Computed values

| compound | system | method | remark | core-level Al 2p3/2 binding-energy shift (relative to the substrate's own line) [eV] | initial-state part of the Al 2p3/2 shift (relative to the substrate's own line) [eV] |
|---|---|---|---|---|---|
| AlN(0001), with three F for every four top Al atoms | surface Al atom (bonded to F and 3 N; 1.7 Å below the adsorbate-free surface's top heavy atom) beside intact adsorbed SiH4, coverage 1.00 per nm² | r2SCAN ΔSCF on r2SCAN+rVV10 geometries | its lab check passed, but had no case like this; the slab has an unscreened polarization field; the slab's own field lowers the top's lines by roughly 0.55 eV against the substrate's; a bond of the surface opens | -0.31 | -0.73 |